1. S_i at the fcc Cu asymmetric Σ75 (3 4̄ 0)/(2 1̄1 10) GB (52.2° misorientation), site no. 33 of 62 in order of increasing energy from a machine-learning potential, 1.04 solutes per nm²: LAK + Landauer transport (remark: the same calculation in r2SCAN missed its lab check on pure metals' clean boundaries; the solute changed the boundary's structure) specific resistance added to the clean boundary's 0.112 fΩ m², specific resistance 0.314 fΩ m², mean electron reflection probability 26.8 %, Landauer conductance per area 0.8536 ×10¹⁵ S/m²
2. Σ75 52.2° asymmetric (3 4̄ 0)/(2 1̄1 10) GB in fcc Ir with segregated S, minimum-energy arrangement found, solute density 3.61 atoms nm⁻²: r2SCAN + Landauer transport (remark: this method missed its lab check on pure metals' clean boundaries; the solute changed the boundary's structure) specific resistance added to the clean boundary's 0.118 fΩ m², specific resistance 0.704 fΩ m², mean electron reflection probability (incident from the (3 -4 0) grain) 59.1 %, mean electron reflection probability (incident from the (2 -11 10) grain) 58.5 %, Landauer conductance per area 0.8344 ×10¹⁵ S/m²
3. interstitial C at the asymmetric 86° grain boundary (8 -9 1 5)/(4 -3 -1 -15) in hcp Ru, site ranked 62 of 84 from the most stable by a learned potential, 0.97 solute atoms per nm²: LAK + Landauer transport (remark: the same calculation in r2SCAN missed its lab check on pure metals' clean boundaries) specific resistance added to the clean boundary's 0.029 fΩ m², specific resistance 0.851 fΩ m², mean electron reflection probability (incident from the (8 -9 1 5) grain) 55.4 %, mean electron reflection probability (incident from the (4 -3 -1 -15) grain) 61.2 %, Landauer conductance per area 0.6855 ×10¹⁵ S/m²
4. S at the Σ5 (310)[001] symmetric tilt grain boundary in fcc Rh, interstitial, 1.09 solute atoms per nm²: PBEsol + Landauer transport (remark: the same calculation in r2SCAN missed its lab check on pure metals' clean boundaries; may not be converged) specific resistance added to the clean boundary's -0.012 fΩ m², specific resistance 0.531 fΩ m², mean electron reflection probability 55.5 %, Landauer conductance per area 1.045 ×10¹⁵ S/m²
5. interstitial C atom at the 48.9° asymmetric Σ51 grain boundary (1 4̄ 0)/(1̄0 2̄ 7) of bcc Mo, site no. 117 of 123 in order of increasing energy from a machine-learning potential, 0.81 solutes per nm²: r2SCAN + Landauer transport (remark: this method missed its lab check on pure metals' clean boundaries) specific resistance added to the clean boundary's 0.034 fΩ m², specific resistance 1.05 fΩ m², mean electron reflection probability (incident from the (1 -4 0) grain) 57.2 %, mean electron reflection probability (incident from the (-10 -2 7) grain) 55.0 %, Landauer conductance per area 0.5327 ×10¹⁵ S/m²
6. Ag substitutionals on Ti sites at the (011) TB in C54 TiSi₂, solute coverage 0.88 nm⁻², axes a < b < c: r2SCAN + Landauer transport (remark: this method missed its lab check on pure metals' clean boundaries; may not be converged) specific resistance added to the clean boundary's 0.457 fΩ m², specific resistance 1.28 fΩ m², mean electron reflection probability 44.0 %, Landauer conductance per area 0.3427 ×10¹⁵ S/m²
7. substitutional Ti on Ni sites at the Σ3 (112)[11̄0] STGB in CsCl-structured NiAl, segregant areal density 2.49 nm^-2: r2SCAN + Landauer transport (remark: this method missed its lab check on pure metals' clean boundaries; may not be converged) specific resistance added to the clean boundary's 0.4 fΩ m², specific resistance 0.691 fΩ m², mean electron reflection probability 42.0 %, Landauer conductance per area 0.6078 ×10¹⁵ S/m²
8. S-on-Al substitutional defect at a CsCl-type RuAl Σ5 (310)[001] symmetric tilt CSL boundary, segregant areal density 1.18 nm^-2: LAK + Landauer transport (remark: the same calculation in r2SCAN missed its lab check on pure metals' clean boundaries; may not be converged) specific resistance added to the clean boundary's 0 fΩ m², specific resistance 2.56 fΩ m², mean electron reflection probability 76.9 %, Landauer conductance per area 0.3000 ×10¹⁵ S/m²